DFT results

Calculations on an intermetallic MnCo(100) slab (space group Pm-3m) (Co termination above Mn) with r2SCAN yield an E_vac − E_F of 4.15 eV.
With r2SCAN, we obtain for the (111) surface of Mn2VGe (manganese vanadium germanide) (space group Fm-3m) (a half layer of Mn termination above V) an E_vac − E_F of 4.03 eV.
Calculations on a CrNdOSe2(20-1) slab (space group C2/m) (Se termination above Nd) with r2SCAN yield an E_vac − E_F of 4.49 eV.
With r2SCAN, we obtain for the (001) surface of La3Co2Zn2 (space group C2/m) (ending in La over Zn) an E_vac − E_F of 2.81 eV.
With r2SCAN, we obtain for an intermetallic La2Mg4PtAg(100) slab (space group Amm2) (a half layer of Mg termination above LaAg) an E_vac − E_F of 3.36 eV.
Experimentally, SiC (4H, P63mc) has a work function of 4.5 eV. Calculations on a 14H-silicon carbide(10-11) slab (Si (out of Si2C2) termination above SiC (out of Si3C3), C (out of SiC), Si (out of SiC), Si2C2 (out of Si3C3) and Si2C2) with r2SCAN yield an E_vac − E_F of 4.81 eV.
Calculations on the (111) surface of ZnMn2S4 (zinc manganese sulfide) (space group Fd-3m) (Mn termination above Zn) with r2SCAN yield an E_vac − E_F of 3.19 eV.
With r2SCAN, we obtain for an intermetallic NiPt3(101) slab (space group I4/mmm) (a half layer of Ni termination above Pt) an E_vac − E_F of 4.91 eV.
Calculations on an intermetallic SrPd2GaAl(101) slab (space group P4/nmm) (a half layer of Sr termination above PdGa) with r2SCAN yield an E_vac − E_F of 2.85 eV.
With r2SCAN, we obtain for an intermetallic LaPdIn(0001) slab (space group P-62m) (La3Pd termination above Pd2In3) an E_vac − E_F of 2.69 eV.
With r2SCAN, we obtain for an intermetallic Ca5Ga3(110) slab (space group I4/mcm) (a half layer of Ga termination above 2 Ca) an E_vac − E_F of 2.93 eV.
With r2SCAN, we obtain for the (101) surface of Ca2FeNi3Ge4 (calcium iron nickel germanide) (space group P-4m2) (a half layer of Ca termination above FeGe) an E_vac − E_F of 3.12 eV.
With r2SCAN, we obtain for the (011) surface of Ti3VC2 (space group Imma) (ending in C over 2 Ti) an E_vac − E_F of 3.63 eV.
Calculations on a C20H31N8O11V3Zn2(010) slab (space group P1) (a half layer of H termination above N) with r2SCAN+rVV10 yield an E_vac − E_F of 4.27 eV.
With r2SCAN, we obtain for an AuNd2P2O(40-3) slab (space group C2/m) (P termination above O) an E_vac − E_F of 3.66 eV.
With r2SCAN, we obtain for an intermetallic ThAu2(0001) slab (space group P6/mmm) (a half layer of Au termination above Th) an E_vac − E_F of 3.96 eV.
Calculations on the (001) surface of YPd2O4 (space group I41/a) (ending in half a plane of Pd over 2 O) with r2SCAN yield an E_vac − E_F of 5.13 eV.
With r2SCAN+rVV10, we obtain for the (101) surface of LaScSb (lanthanum scandium antimonide) (space group I4/mmm) (Sb termination above Sc) an E_vac − E_F of 3.93 eV.
With r2SCAN, we obtain for a colusite Cu13Ge3MoS16(111) slab (3 Cu (out of Cu13Ge3) termination above 6 S (out of 16 S) and Mo) an E_vac − E_F of 5.50 eV.
With r2SCAN, we obtain for the (10-14) surface of MgPdO3 (magnesium palladium oxide) (space group R3c) (a half layer of O termination above O and Pd) an E_vac − E_F of 6.38 eV.
Calculations on the (110) surface of Ca5Ag2Ga (space group I4/mcm) (ending in Ca4Ag2 over Ag) with r2SCAN yield an E_vac − E_F of 3.05 eV.
With r2SCAN, we obtain for an intermetallic Ti3Ni4Zn(0001) slab (space group R-3m) (Ni termination above Ti) an E_vac − E_F of 4.07 eV.
Calculations on the (21-34) surface of Y6SbO12 (space group R-3) (ending in YO3 over Y4SbO6) with r2SCAN yield an E_vac − E_F of 5.41 eV.
Calculations on an intermetallic Zr6ZnSn(100) slab (space group Pm-3) (Zr2Zn termination above Zr) with r2SCAN yield an E_vac − E_F of 3.87 eV.